Computed values

Crystal & Symmetry & Case & Theory & Result \\
\hline
Zn$_3$Te$_2$Se & #9 & - & AMSET without the carriers' screening of phonons (r²SCAN's bands fitted to HSE06's, with spin-orbit coupling) & Seebeck coefficient with 10¹⁹ electrons per cm³ at 900 K by AMSET -189 μV/K; rate at which polar phonons scatter electrons in the pure crystal at 900 K 77.1 per ps; share of polar phonons in the pure crystal's scattering of electrons at 900 K 93 % \\
AgCu2Sc3Se6 & P31m & temperature: 900, bands: hse06, carriers: electrons, doping: 19 & AMSET without the carriers' screening of phonons (r²SCAN's bands fitted to HSE06's, with spin-orbit coupling) & Seebeck coefficient with 10¹⁹ electrons per cm³ at 900 K by AMSET -561 μV/K; peak power factor with electrons at 900 K by AMSET 17.7 μW/(cm K²); peak power factor with electrons at 900 K by AMSET along the best axis 25.3 μW/(cm K²); ratio of the best axis's peak power factor with electrons at 900 K by AMSET to the worst axis's at that doping 8.8; peak figure of merit with electrons at 900 K for an assumed lattice 1.00 \\
beryllium telluride (BeTe) & #216 & temperature: 900, bands: hse06, carriers: electrons, doping: 19 & AMSET without the carriers' screening of phonons (r²SCAN's bands fitted to HSE06's, with spin-orbit coupling) & Seebeck coefficient with 10¹⁹ electrons per cm³ at 900 K by AMSET -440 μV/K; peak power factor with electrons at 900 K by AMSET 40.6 μW/(cm K²); peak power factor with electrons at 900 K by AMSET along the best axis 40.6 μW/(cm K²); ratio of the best axis's peak power factor with electrons at 900 K by AMSET to the worst axis's at that doping 1.0; peak figure of merit with electrons at 900 K for an assumed lattice 1.62 \\
Si2Te3 & C2/m & temperature: 900, bands: hse06, carriers: electrons, doping: 19 & AMSET without the carriers' screening of phonons (r²SCAN's bands fitted to HSE06's, with spin-orbit coupling) & Seebeck coefficient with 10¹⁹ electrons per cm³ at 900 K by AMSET -565 μV/K; peak power factor with electrons at 900 K by AMSET 19.9 μW/(cm K²); peak power factor with electrons at 900 K by AMSET along the best axis 45.6 μW/(cm K²); ratio of the best axis's peak power factor with electrons at 900 K by AMSET to the worst axis's at that doping 12.3; peak figure of merit with electrons at 900 K for an assumed lattice 1.24 \\